Simulation summary

rhombohedral ordered AlAs0.5P0.5 in No. 160, temperature: 300, mass of: Al, mass: 69.7 by Boltzmann equation in r2SCAN, with Al's mass set to 69.7 → average lattice thermal conductivity at 300 K (BTE, r2SCAN) with the atomic mass of one element changed 47.34 W/mK, largest eigenvalue of κ_lat (r2SCAN, phonon BTE, T = 300 K, one element's mass altered) 48.89 W/mK, minimum over directions of the lattice thermal conductivity κ_l at 300 K from r2SCAN Boltzmann transport with mass substitution on one element 44.22 W/mK, κ_lat anisotropy ratio (max/min) at 300 K from the r2SCAN phonon BTE with mass substitution on a single element 1.11, κ_lat (avg., isotopically pure, 300 K, r2SCAN-BTE, mass of one element modified) 47.34 W/mK, average phonon linewidth-to-frequency ratio at 300 K from the r2SCAN Boltzmann transport equation with the mass of one element modified 0.50 %
clinopyroxene CaNiGe2O6 by r2SCAN+U → enthalpy of formation -2.2 eV/atom
orthorhombic BaZr2O5(001) slab in No. 62 by r2SCAN → surface formation energy 0.9 J/m^2
tetragonal Sc2PdAl in No. 123 by r2SCAN, from the Fermi surface → average plasma frequency 4.08 eV